Calculated properties

Zn2FeOCl5 (Amm2) by r2SCAN+U+rVV10 => V/N 22 A^3/atom
tetragonal TaPb$_{2}$ (I4/mmm, #139) by r²SCAN => V/N 27 A^3/atom